compound & case & theory & remark & result \\
\hline
HfO2(-111) (monoclinic, hydroxylated, 2.3 terminal OH nm⁻² + 2.3 bridging OH nm⁻²) & C atom (bonded to 2 H, C and S) of intact adsorbed EtSH, coverage 0.76 per nm² & HSE06 ΔSCF on r²SCAN+rVV10 geometries & not checked against measurements & core-level C 1s binding-energy shift (relative to C bonded to 2 H, C and S in gaseous EtSH) -1.05 eV \\
pristine W(110) & C atom (in C8H24N4Ta; bonded to 3 H and N; C-N 1.46 Å) of reacted Ta(NMe2)5 (split into C8H24N4Ta (on W) and C2H6N (on W)), coverage 0.88 per nm² & PBEsol ΔSCF on r²SCAN+rVV10 geometries & not checked against measurements; other products may be lower & C 1s core-level shift with respect to C bound to 3 H and N in gaseous PDMAT after adding the adsorbate-free surface's work function -0.17 eV \\
SiO2 on the polar faces of 4H-SiC (model 3) & C atom (bonded to 3 Si at 1.80 Å; 0.0 Å from the defect's centre; 0.7 Å into the 4H-SiC from the interface at the C face (000-1) of 4H-SiC) at a C dangling bond (backed by three Si) (charge -1; 0.7 Å into the 4H-SiC from the interface at the C face (000-1) of 4H-SiC) in a stack & HSE06 ΔSCF & atoms' shifts narrowly missed their lab check; one small model of the interface & C 1s binding energy shift with respect to the same atom without the defect -2.45 eV \\
bare (110) face of NiAl & C atom (bonded to 3 H and N; C-N 1.45 Å; one of 2 alike) of intact adsorbed Ti(NMe2)4, coverage 1.08 per nm² & r²SCAN ΔSCF on r²SCAN+rVV10 geometries & not checked against measurements; the hole is probably overscreened in this small cell; a charge-transfer final state, so the main line may lie higher & C 1s binding energy shift with respect to C bound to 3 H and one N in gas-phase TDMAT (work function of the adsorbate-free surface added) 0.39 eV; final-state (screening) part of the C 1s shift (relative to C bonded to 3 H and N in gaseous Ti(NMe2)4, after adding the adsorbate-free surface's work function) -1.44 eV \\
amorphous Al2O3 with 7.2 OH per nm² & C atom (bonded to 3 H and O; one of 4 alike) of intact adsorbed Ti(OMe)4, coverage 0.90 per nm² & HSE06 ΔSCF on r²SCAN+rVV10 geometries & not checked against measurements; one small patch, and a learned potential made the glass; the surface is metastable, as it has a lower form & core-level C 1s binding-energy shift (relative to C bonded to 3 H and O in gaseous Ti(OMe)4) -0.09 eV \\
bare (110) face of RuAl & C atom (bonded to H and 2 C, and to Ru of the surface) of intact adsorbed acetylacetone (enol), coverage 1.00 per nm² & RPBE ΔSCF on r²SCAN+rVV10 geometries & not checked against measurements & core-level C 1s binding-energy shift (relative to C bonded to H and 2 C in gaseous Hacac, after adding the adsorbate-free surface's work function) -1.17 eV \\
bare (100) face of TiN & C atom (bonded to H and 2 N; C-N 1.33 to 1.35 Å) of intact adsorbed 1,2,4-triazole, coverage 0.86 per nm² & PBEsol ΔSCF on r²SCAN+rVV10 geometries & not checked against measurements & core-level C 1s binding-energy shift (relative to C bonded to H and 2 N in gaseous triazole, 1.32 and 1.36 Å from its heavy neighbours, after adding the adsorbate-free surface's work function) -2.78 eV \\
Si(100)-(2×1) with one OH and one H coadsorbed on each dimer in a non-alternating arrangement along the row & C atom (in CO2; bonded to 2 O, and to Si of the surface) of reacted CO2 (inserted into a surface Si-Si bond), coverage 0.85 per nm² & PBEsol ΔSCF on r²SCAN+rVV10 geometries & not checked against measurements; other products may be lower; less sure, as electrons probably drifted into a level that the hole pulls down & carbon 1s core-electron binding energy shift (ΔCEBE) from C bonded to 2 O in gaseous CO2 -5.53 eV \\